First-principles data

An ordered monolayer of the carboxylic acid C3H6O2 (R-COOH → RCOO* + ½ H2, R = ethyl) on bare Cu(100) (5.26 molecules per nm², 2 per cell) was studied in optB88-vdW on rev-vdW-DF2 geometries (remark: not checked against measurements), where its energy of reaction per attached molecule starting from the unfunctionalised substrate and the gas (negative if downhill) equals -1.25 eV.
Within rev-vdW-DF2, an ordered monolayer of the carboxylic acid C19H38O2 (R-COOH → RCOO* + H*, R = octadecyl, H* on a surface anion) on bare monoclinic HfO2(001) (3.79 molecules per nm², 1 per cell) (remark: not checked against measurements; includes a rearrangement of the surface) is found to have an energy of reaction per attached molecule starting from the unfunctionalised substrate and the gas (negative if downhill) of -3.83 eV and an areal reaction energy ΔE/A (uncoated surface and gas as reference, ΔE < 0 favorable) of -14.5 eV/nm².
An ordered monolayer of the thiol C4H10S (R-SH → RS* + H*, R = butyl, H* on a surface anion) on bare rutile SnO2(110) (molecular coverage 2.33 nm⁻², 1 per periodic cell) was studied in BEEF-vdW on rev-vdW-DF2 geometries (remark: not checked against measurements; sensitive to the slab's thickness), where its energy of reaction per attached molecule starting from the unfunctionalised substrate and the gas (negative if downhill) equals -1.80 eV.
Within r2SCAN+rVV10 on rev-vdW-DF2 geometries, an ordered monolayer of the thiol C8H18S (R-SH → RS* + H*, R = octyl, H* on a surface anion) on bare rutile TiO2(110) (3.49 molecules per nm², 2 per cell) (remark: not checked against measurements; sensitive to the slab's thickness; protons moved, so the layer isn't quite the equation's product) is found to have an energy of reaction per attached molecule starting from the unfunctionalised substrate and the gas (negative if downhill) of -1.54 eV.